- tetragonal RaAgSF (P4/nmm): r2SCAN formation enthalpy -2.2 eV per atom
- orthorhombic BaMg2O3 (Immm): WC formation enthalpy -2.8 eV per atom
- monoclinic YAl2GaN4 (Pm): RPA@r2SCAN formation enthalpy -1.2 eV per atom
- tetragonal La2NiInC (P4/mmm): HSE06 formation enthalpy -0.3 eV per atom
- orthorhombic Ti3GaC (Cmcm): MACE-MPA-0 (machine-learned potential) formation enthalpy -0.7 eV per atom
- orthorhombic CoIrGe2 (Pmn21): LDA (remark: doubtful: it includes the strain energy of another functional's geometry) formation enthalpy -0.2 eV per atom
- monoclinic CsVTe2 (C2/c): LDA (remark: doubtful: it includes the strain energy of another functional's geometry) formation enthalpy -0.5 eV per atom
- tetragonal Cd2PtAg (P4/mmm): r2SCAN-L formation enthalpy -0.2 eV per atom
- antiperovskite Co3InN: rMS-RPBEl (remark: doubtful) formation enthalpy 0.0 eV per atom
- tetragonal Hf2CO (P4/nmm): LAK (remark: doubtful: it relaxed to a cell whose proportions differ from the given one's by over 8%) formation enthalpy -1.8 eV per atom
- Ta2AgCu (P4mm): TM (remark: doubtful: the cell isn't fully relaxed) formation enthalpy 0.2 eV per atom
- tetragonal HfTiCu (P4/mmm): LDA formation enthalpy -0.1 eV per atom